DFT results

With r2SCAN with semicore states, we obtain for a Ga atom (bonded to 4 O at 1.80 to 1.89 Å) (the higher in coupling of 2 such) in amorphous phase of InGaZnO4 (270 K/ps quench) (defect-free, quenched sample 8) (remark: such values missed their lab check; a learned potential made the glass) a C_Q(⁷¹Ga) of -13.6 MHz.